* manganese at the Σ5 (310)[001] symmetric tilt grain boundary in fcc iridium, Γ = 1/0.94 atoms/nm²: r²SCAN (remark: not checked against measurements) E_seg^FS (substitutional site in bulk Ir → as-cleaved surface site, negative = bound) -0.23 eV
* F at the coincidence interface of Ir(111) with Ti-terminated TiN(111), one solute atom per 1.02 nm², matched at 16:13 surface cells, rotated by 13.9°, TiN strained by 0.8% and 0.8%: r²SCAN (remark: not checked against measurements; an idealized interface, with no sites tried inside the TiN; the conductor would break within itself first) surface segregation energy E_seg^surf relative to substitution in bulk Ir, solute on the Ir fracture surface (negative if bound) -4.34 eV